- NiRuF₆ [#149]: DFT (PBEsol) cell volume per atom 11.5 Å³/atom
- COS [R3m], at 4.5 GPa: rev-vdW-DF2 cell volume per atom 15.7 Å³/atom